Computed values

Compound  Symmetry  System  Method  N(E) within ~0.2 eV of EF [states/eV per atom]  Spin polarization P close to the Fermi level [%]  Highest spin moment of any atom [μB]
Mn6SnBi  P-6m2, #187  biaxially strained by -2% in the (11-20) plane  DFT (LDA)  0.995  -2.17  2.075